First-principles data

1. monoclinic hafnium dioxide (space group P2_1/c, #14), lanthanum at the hafnium position next to hydrogen in an interstitial position, M_tot = 1 μ_B at q = +1, M_tot = 0 μ_B at q = 0, metastable state at q = 0: DD-r2SCAN (remark: such values missed their lab check) effective phonon energy ħΩ in charge state +1, along the +1/0 configuration coordinate 26 meV, lattice relaxation energy in charge state 0, starting from the relaxed structure of charge state +1 1.62 eV, electron–phonon coupling strength (Huang–Rhys factor) in charge state 0, from the geometry of charge state +1 51, effective phonon energy ħΩ in charge state 0, along the +1/0 configuration coordinate 28 meV, spectral width of the emission at T = 0 K (e⁻ capture, initial q = +1) 0.61 eV
2. InGaZnO4 (indium gallium zinc oxide) (space group P2/m, #10), lithium at the zinc position, ordered cations, spin moment of 1 μB in the 0 charge state and 0 μB in the -1 charge state: r2SCAN meta-GGA (remark: depends on the cell's size; such values missed their lab check) effective phonon energy ħΩ in charge state 0, along the 0/-1 configuration coordinate 24 meV, lattice relaxation energy in charge state -1, starting from the relaxed structure of charge state 0 0.31 eV, electron–phonon coupling strength (Huang–Rhys factor) in charge state -1, from the geometry of charge state 0 5.2, effective phonon energy ħΩ in charge state -1, along the 0/-1 configuration coordinate 32 meV, spectral width of the emission at T = 0 K (e⁻ capture, initial q = 0) 0.34 eV
3. beta-trisilicon tetranitride, vacancy on the nitrogen sublattice next to a vacancy on the silicon sublattice, 3-fold Si-coordinated N site, mean distance 1.73 Å, total magnetic moment 3 μB for q = +2 and 2 μB for q = +1: r2SCAN meta-GGA (remark: the same atoms are lower as another defect; the spin is unsure; one charge would lose its carrier to a band; such values missed their lab check) effective phonon energy ħΩ in charge state +2, along the +2/+1 configuration coordinate 50 meV, lattice relaxation energy in charge state +1, starting from the relaxed structure of charge state +2 0.55 eV, electron–phonon coupling strength (Huang–Rhys factor) in charge state +1, from the geometry of charge state +2 8.3, effective phonon energy ħΩ in charge state +1, along the +2/+1 configuration coordinate 51 meV, spectral width of the emission at T = 0 K (e⁻ capture, initial q = +2) 0.46 eV
4. m-zirconium oxide, lithium at the zirconium position, total spin moment of 1 μB in the -2 charge state and 0 μB in the -3 charge state: DD-r2SCAN (remark: one charge is never the lowest (negative U); such values missed their lab check) effective phonon energy ħΩ in charge state -2, along the -2/-3 configuration coordinate 40 meV, lattice relaxation energy in charge state -3, starting from the relaxed structure of charge state -2 1.57 eV, electron–phonon coupling strength (Huang–Rhys factor) in charge state -3, from the geometry of charge state -2 31, effective phonon energy ħΩ in charge state -3, along the -2/-3 configuration coordinate 46 meV, spectral width of the emission at T = 0 K (e⁻ capture, initial q = -2) 0.64 eV